Computed values

Q: What does HISS give for missing N atom near the interface of a SiO2 film on GaN(1-100) (1.7 Å into the GaN from interface 1, total charge +1, reaction: the N vacancy + H2 → 2 H on its cations) (remark: one path at one site in one model; may include a change elsewhere in the stack; not checked against measurements)?
A: The forward activation energy is 0.15 eV, the E_TS − E_FS is 1.82 eV and the energy of reaction (final minus initial state) is -1.67 eV.

Q: What does r2SCAN + T-matrix and Boltzmann transport give for Zn-site Ge (GeZn) in sphalerite ZnTe (neutral, 1e20 defects/cm³) (remark: this method missed its lab check)?
A: The avg. phonon-defect scattering rate (ΔM only, f = 0.5 THz) is 0.00031 ns⁻¹, the avg. phonon-defect scattering rate (ΔM only, f = 1 THz) is 0.0092 ns⁻¹, the avg. phonon-defect scattering rate (ΔM only, f = 1.5 THz) is 0.16 ns⁻¹ and the avg. phonon-defect scattering rate (ΔM only, f = 2 THz) is 0.28 ns⁻¹.

Q: What does HSE06 hybrid DFT give for Zr-site Y complexed with the H interstitial (Y_Zr–H_i) in ordered Hf0.5Zr0.5O2 (Pc) (polar orthorhombic phase, Hf and Zr in alternate (001) planes, charge -1, spin 1/2, about C1 symmetry, nucleus: Hf with 7 O at 2.04 to 2.28 Å and 1 H at 2.40 Å, 3.38 Å from the atom with the most spin) (remark: hardly checked against measurements for such a metal; this charge is never the stable one; the isotropic part lacks core polarization)?
A: The principal component of A(¹⁷⁷Hf) with the smallest absolute value is -7.48 MHz, the intermediate-magnitude principal value of the ¹⁷⁷Hf hyperfine tensor is -9.61 MHz and the ¹⁷⁷Hf HFC principal value A_ii (greatest in magnitude) is -10.6 MHz.

Q: What does ωB97X-D3(BJ) give for the WOF4·CH3C(O)OH reactant complex preceding gas-phase protolysis to WO(CH3C(O)O)F3 + HF (singlet)?
A: The r_H–F (bond formed during the reaction) is 1.72 Å and the Mayer bond order for the hydrogen–fluorine bond established in the course of the reaction is 0.07.

Q: What does rev-vdW-DF2 give for Ni(tmeda)Cl2 adsorbed on Al-terminated NiAl(100) (tmeda: tetramethylethylenediamine) (remark: this method missed its lab check on binding energies; some starts fell apart, so it may be short-lived)?
A: The harmonic ΔG_ads at 200 °C, 10 Pa is -3.84 eV, the harmonic ΔG_ads at 300 °C, 10 Pa is -3.56 eV and the harmonic ΔG_ads at 400 °C, 10 Pa is -3.28 eV.

Q: What does rev-vdW-DF2 give for the formation of CH2* and N* from adsorbed CH2N on (010)-oriented ScSi with Sc/Si surface termination (Miller indices for c < a < b) (remark: this method missed its lab check)?
A: The E_a from the adsorbed reactant is 1.14 eV.

Q: What does RPBE//r2SCAN+rVV10 give for the reaction SiH3(NiPr2) → SiH3* + NiPr2* (dissociative adsorption) on clean (10-10) surface of AlN (0.93 nm² cell) (remark: not checked against measurements)?
A: The adsorption energy before reaction (negative if bound) is 0.23 eV, the overall reaction energy, from the separated reactants to the product is -0.37 eV and the energy of the product at the best site found, relative to the separated reactants is -1.10 eV.

Task: estimate the BEEF-vdW on rev-vdW-DF2 geometries result for an ordered monolayer of the carboxylic acid C11H5F17O2 (R-COOH → RCOO* + H*, R = 1H,1H,2H,2H-perfluorodecyl, H* on a surface anion) on uncoated GaN(10-10) substrate (2.03 molecules per nm², 1 per cell) (remark: not checked against measurements).
Answer: reaction energy per molecule relative to the uncoated surface and gas-phase molecules (negative = favorable) -3.92 eV